Simulation summary

Crystal	Space group	Case	Method	Remark	Result
trigonal MoSeTe	No. 164	sheet, 2-layer	HSE06@PBE	-	ionization energy 4.3 eV
MnP-type NiSi(001) slab	-	5.6 Å thick	WC	doubtful: it includes the strain energy of another functional's geometry	surface energy 2.2 J/m²
tetragonal GeSi5(100) slab	No. 119	hydrogen-terminated film, 7.8 Å thick	RPBE	-	calculated band gap 1.3 eV
orthorhombic ClIn(001) slab	No. 63	15.8 Å thick	DFT-PBEsol	-	ionization energy 5.0 eV
rhombohedral C2CrTi(11-20) slab	No. 166	7.3 Å thick	PET-OMat-S (machine-learned potential)	-	surface energy 2.5 J/m²
In2SeS	Cm	-	PBE+D3(BJ)	-	volume 28 Å³ per atom
tetragonal AlRu2Ta	No. 123	-	DFT-PBE	-	elastic constant C13 139.2 GPa; elastic constant C33 419.0 GPa; elastic constant C44 108.5 GPa; Poisson's ratio (Hill average) 0.277; longitudinal speed of sound in a polycrystal 5.828 km/s; transverse speed of sound in a polycrystal 3.237 km/s
orthorhombic Ge3NaP3	No. 26	Ca on the Na site, 1 in every 4 substituted	DFT (LDA)	-	lattice constant a 3.669 Å; lattice constant b 8.041 Å; lattice constant c 10.11 Å; mean distance from the doped site to its 6 nearest neighbours 2.930 Å; change in volume per atom -0.390 %